Sr2PbBaHF7 [Pm] / SevenNet-0 (machine-learned potential) / volume per atom 18.0 Å³/atom
monoclinic ZrHf2N2 [No. 10] / PW91 / electronic density of states near the Fermi level (within about 0.4 eV) 0.426 states/eV per atom
tetragonal Cu2ZrHfSi4 [No. 99], neutral interstitial N atom, 32-atom cell, from the pure elements / PET-OMat-S (machine-learned potential) / ΔE_f 0.17 eV
(110) tetragonal TlCsClI surface [No. 99], 10.3 Å film / DFT (PBEsol) / surface energy per unit area 0.09 J/m2
orthorhombic ZrAs2 (zirconium diarsenide) [No. 62], (001) facet, 13.5 Å film / DFT (PBE) (remark: doubtful: it includes the strain energy of another functional's geometry) / surface energy per unit area 1.26 J/m2
Ga5Al3Se8 [P3m1], Ge substituting for Al (site 3 of 3), 1 in 9 / DFT-LDA (remark: doubtful) / net μ_spin per cell 0.138 Bohr magnetons / highest spin moment of any atom 0.026 Bohr magnetons
cubic AlAgLi2 [No. 216], neutral Li monovacancy (next to 4 Ag and 4 Li), 32-atom cell, from the pure elements / r2SCAN meta-GGA (remark: doubtful) / ΔE_f 1.34 eV
NbSSe [P63mc], sheet, 4 layers / MS2 / calculated bandgap 0.00 eV
rhombohedral CdCaF4 [No. 166], neutral Cd interstitial, 24-atom cell / HSE06@PBE / calculated widest band gap in the vicinity of the Fermi level 3.956 eV / calculated gap between the highest occupied and lowest unoccupied levels 3.956 eV
A15 Nb3Al [Pm-3n], Mg substituting for Al, 25% Mg / r2SCAN meta-GGA / electronic density of states near the Fermi level (within about 0.4 eV) 1.204 states/eV per atom
rhombohedral antimony triiodide [No. 148], under -0.5% of biaxial strain in the (0001) plane / PBE0 / calculated widest band gap in the vicinity of the Fermi level 3.386 eV / calculated gap between the highest occupied and lowest unoccupied levels 3.386 eV; vs measured: unstrained SbI3 (R-3): band gap = 2.2 eV
GaS (gallium(II) sulfide), sheet / DFT (PBE) (remark: doubtful) / E_vac − E_CBM 3.93 eV
orthorhombic RuAlLa [No. 74] / PET-OMat-S (machine-learned potential) (remark: doubtful: the cell and its end members may not have kept one structure) / ΔH_mix relative to LaRu2 (Fd-3m) and LaAl2 (Fd-3m) -129.6 meV per atom
monoclinic MgSrCa2Si2 [No. 14] / PET-OMat-S+D3(BJ) (machine-learned potential) / ΔH_f -0.41 eV/atom
PbSeO3, sheet / DFT (PBE) / ionization potential (IP) 5.98 eV
(010) monoclinic TaBiBa2O6 surface, 12.2 Å film / DFT (PBE) / ionization potential (IP) 5.23 eV
(010) monoclinic Ir5Ru surface [No. 12], 16.2 Å film / r2SCAN meta-GGA (remark: doubtful: it includes the strain energy of another functional's geometry) / surface energy per unit area 3.20 J/m2
(11-20) WC-type niobium nitride surface, 5.9 Å film / DFT (PBE) / electronic density of states near the Fermi level (within about 0.2 eV) 0.616 states/eV per atom
monoclinic Nb5S8 [No. 12], sheet, 2 layers / PBE+D3(BJ) / cleavage energy E_cl 0.65 J/m2
Cu2O [Pn-3m], (111) surface, 7.3 Å film / DFT (PBEsol) / E_vac − E_CBM 4.26 eV; vs measured: Cu2O (Pn-3m): electron affinity = 3.1 eV (approximate value)
(010) monoclinic Al3InN4 surface [No. 8], 8.0 Å film / r2SCAN meta-GGA / ionization potential (IP) 5.62 eV
BaSrCl4 [P4/mmm], Cs substituting for Ba, 25% Cs / DFT (PBE) / calculated widest band gap in the vicinity of the Fermi level 5.118 eV / calculated gap between the highest occupied and lowest unoccupied levels 0.000 eV
monoclinic Mo2Te3S [No. 8], sheet, 2 layers / DFT-LDA / calculated bandgap 0.64 eV
(100) triclinic Al4Li9 surface [No. 2], 8.7 Å film / DFT (PBE) / electronic density of states near the Fermi level (within about 0.2 eV) 0.436 states/eV per atom